{"formula": "(101) MgZrN2 surface", "sg": "#141", "case": "film 12.0 angstroms in thickness", "xc": "HSE", "surface energy [J/m2]": 1.6}
{"formula": "(001) LaRhGe surface", "sg": "#12", "case": "film 15.6 angstroms in thickness", "xc": "r²SCAN", "surface energy [J/m2]": 0.9}
{"formula": "(100) Ni3Cu4 surface", "sg": "#12", "case": "film 16.1 angstroms in thickness", "xc": "GGA-PBEsol", "surface energy [J/m2]": 2.4}
{"formula": "(11-20) BaSr2Ca4 surface", "sg": "#156", "case": "film 10.0 angstroms in thickness", "xc": "r²SCAN+SOC", "remark": "doubtful: it includes the strain energy of another functional's geometry", "surface energy [J/m2]": 0.4}
{"formula": "CoPt2Ni3", "sg": "Cm", "case": "(010) surface, 6.6 Å film", "xc": "r²SCAN", "surface energy [J/m2]": 2.2}
{"formula": "(100) SrMgHfPt2 surface", "sg": "#119", "case": "film 4.3 angstroms in thickness", "xc": "PET-OMAD-S (machine-learned potential)", "surface energy [J/m2]": 1.0}
{"formula": "(110) Hf2Zr2NbN5 surface", "sg": "#107", "case": "film 9.0 angstroms in thickness", "xc": "GGA-PBEsol", "surface energy [J/m2]": 1.6}
{"formula": "(010) InGa2AsSb2 surface", "sg": "#8", "case": "film 6.5 angstroms in thickness", "xc": "LDA", "remark": "doubtful: it includes the strain energy of another functional's geometry", "surface energy [J/m2]": 0.7}
{"formula": "(001) MoNi2 surface", "sg": "#139", "case": "film 16.1 angstroms in thickness", "xc": "LDA", "remark": "doubtful: it includes the strain energy of another functional's geometry", "surface energy [J/m2]": 2.6}
{"formula": "(010) Ba6PtS5 surface", "sg": "#12", "case": "film 20.1 angstroms in thickness", "xc": "r²SCAN+rVV10", "surface energy [J/m2]": 0.9}
{"formula": "Ti3VFe4", "sg": "P4/mmm", "case": "(110) surface, 6.1 Å film", "xc": "MACE-MPA-0 (machine-learned potential)", "surface energy [J/m2]": 2.4}
{"formula": "SmTl", "sg": "Pm-3m", "case": "(110) surface, 11.0 Å film", "xc": "GGA-PBEsol", "remark": "doubtful: the cells may differ in a second way, such as a distortion that only some of them made, so their differences needn't come from the stated change", "surface energy [J/m2]": 0.7}